Simulation summary

hcp iridium in P63/mmc was studied in DFT (r2SCAN), where its density of states at the Fermi level with spin-orbit coupling equals 1.12 per eV per atom and its atomisation energy per atom including spin-orbit effects equals 6.30 eV atom⁻¹. Experiment gives Ir (fcc, Fm-3m) a cohesive energy of 6.93 eV per atom (0 K).
orthorhombic NbMoRhPt in Pmmm was studied in DFT (r2SCAN), where its density of states at the Fermi level with spin-orbit coupling equals 0.48 per eV per atom.
Within DFT (r2SCAN), tetragonal Ca2Pt4ZnSb3 in P-4m2 is found to have a density of states at the Fermi level with spin-orbit coupling of 0.42 per eV per atom.
Within DFT (r2SCAN), hexagonal Hf3PdCu2Al3 in P-62m is found to have a density of states at the Fermi level with spin-orbit coupling of 0.36 per eV per atom.
Within DFT (r2SCAN), monoclinic Y2PtCu in P21/m is found to have a density of states at the Fermi level with spin-orbit coupling of 0.59 per eV per atom and an atomisation energy per atom including spin-orbit effects of 5.13 eV atom⁻¹.
orthorhombic SrBi3 in Immm was studied in r2SCAN+rVV10, where its density of states at the Fermi level with spin-orbit coupling equals 0.62 per eV per atom.
trigonal Nb3Te4Se2 in P3m1 was studied in r2SCAN+rVV10, where its density of states at the Fermi level with spin-orbit coupling equals 0.41 per eV per atom.
Within DFT (r2SCAN), rhombohedral ScAu6Zn8 in R-3 is found to have a density of states at the Fermi level with spin-orbit coupling of 0.30 per eV per atom.
trigonal TaCrGaC in P-3m1 was studied in DFT (r2SCAN), where its density of states at the Fermi level with spin-orbit coupling equals 0.32 per eV per atom.
Within DFT (r2SCAN), cubic TiAu2Zn in Fm-3m is found to have a density of states at the Fermi level with spin-orbit coupling of 0.54 per eV per atom.
Within DFT (r2SCAN), L21 Ni2HfSn is found to have a density of states at the Fermi level with spin-orbit coupling of 0.48 per eV per atom.
Within DFT (r2SCAN), Ca2Pt2Ga in C2/c is found to have a density of states at the Fermi level with spin-orbit coupling of 0.27 per eV per atom.
tetragonal La2MgAu4Al3 in P-4m2 was studied in DFT (r2SCAN), where its density of states at the Fermi level with spin-orbit coupling equals 0.65 per eV per atom.
Ni4Sb3As in P-6m2 was studied in DFT (r2SCAN), where its density of states at the Fermi level with spin-orbit coupling equals 0.47 per eV per atom.
orthorhombic AgPt3O6 in Cmmm was studied in DFT (r2SCAN), where its density of states at the Fermi level with spin-orbit coupling equals 0.25 per eV per atom.
Zr5Pb3 in P63/mcm was studied in DFT (r2SCAN), where its density of states at the Fermi level with spin-orbit coupling equals 0.57 per eV per atom.
Within DFT (r2SCAN), tetragonal VW4Si10 in I4/mmm is found to have a density of states at the Fermi level with spin-orbit coupling of 0.18 per eV per atom and an atomisation energy per atom including spin-orbit effects of 5.75 eV atom⁻¹.
Within DFT (r2SCAN), tetragonal Ta2VSi2 in P4/mbm is found to have a density of states at the Fermi level with spin-orbit coupling of 0.44 per eV per atom and an atomisation energy per atom including spin-orbit effects of 6.38 eV atom⁻¹.
tetragonal Mg3InTe4 in I-42m was studied in r2SCAN+rVV10, where its density of states at the Fermi level with spin-orbit coupling equals 0.43 per eV per atom.
Within DFT (r2SCAN), monoclinic Pd6CuTe in C2/m is found to have a density of states at the Fermi level with spin-orbit coupling of 0.43 per eV per atom.
orthorhombic BaMgAg2Au in Imm2 was studied in DFT (r2SCAN), where its density of states at the Fermi level with spin-orbit coupling equals 0.46 per eV per atom.
InSb2Se in R3m was studied in r2SCAN+rVV10, where its density of states at the Fermi level with spin-orbit coupling equals 0.40 per eV per atom.
trigonal ordered NbTe1.5S0.5 in P3m1 was studied in r2SCAN+rVV10, where its density of states at the Fermi level with spin-orbit coupling equals 0.49 per eV per atom.
monoclinic CaPt2InSn in P21/m was studied in DFT (r2SCAN), where its density of states at the Fermi level with spin-orbit coupling equals 0.43 per eV per atom.
Within DFT (r2SCAN), hexagonal Th2AuSi3 in P-6m2 is found to have a density of states at the Fermi level with spin-orbit coupling of 0.36 per eV per atom.
orthorhombic BaInSn3 in Cmcm was studied in DFT (r2SCAN), where its density of states at the Fermi level with spin-orbit coupling equals 0.38 per eV per atom.
orthorhombic AuZrTe2 in Amm2 was studied in r2SCAN+rVV10, where its density of states at the Fermi level with spin-orbit coupling equals 0.32 per eV per atom.
Within DFT (r2SCAN), HfVCo in Amm2 is found to have a density of states at the Fermi level with spin-orbit coupling of 0.82 per eV per atom and an atomisation energy per atom including spin-orbit effects of 5.29 eV atom⁻¹.
tetragonal MgPt7Bi2P2 in I4/mmm was studied in DFT (r2SCAN), where its density of states at the Fermi level with spin-orbit coupling equals 0.48 per eV per atom.
Within DFT (r2SCAN), La4NiAu in P21/m is found to have a density of states at the Fermi level with spin-orbit coupling of 0.89 per eV per atom.
Within DFT (r2SCAN), monoclinic Ca2Au2GaAl3 in Cm is found to have a density of states at the Fermi level with spin-orbit coupling of 0.29 per eV per atom.
trigonal Y2AuGa3 in P3m1 was studied in DFT (r2SCAN), where its density of states at the Fermi level with spin-orbit coupling equals 0.20 per eV per atom.